DFT results

Formula  Symmetry  Functional  Elastic constant C44 [GPa]  Poisson's ratio (Hill average)
AgAlRuTi  I-4m2  PET-OMAD-S (machine-learned potential)  62.50  0.369